Calculated properties

When rhombohedral ordered Zr₀.₇₅Ti₀.₂₅C (R3̄m, No. 166) is calculated with r²SCAN, the elastic shear modulus is 171 GPa and the elastic modulus is 414 GPa.